TaRh (space group Pm-3m, No. 221); WC; density of states within about 0.2 eV of the Fermi level 1.419 states/eV per atom; mean Fermi velocity 4.354 10⁵ m/s